{"compound": "(101)-oriented alpha-cristobalite SiO2 with 4.9 Q3 Si-OH surface sites per nm²", "system": "band of the C-C stretch of CH3 bonded to C (mixed with the rock of CH3 bonded to C; the higher in wavenumber of 2 such; 2 modes per cell) at the reacting site after the step O-H* + Hf(OEt)4 → O-Hf(OEt)3* + EtOH, simulation cell of 1.6 nm²", "method": "r2SCAN+rVV10", "remark": "the product may have lower forms", "mean length of the bonds involved in the stretch [angstrom]": 1.516, "bond-parallel Cartesian force constant k_∥ between the two bonded atoms [eV/Å²]": 19.0, "relative weight of the specified vibration in the band [%]": 38}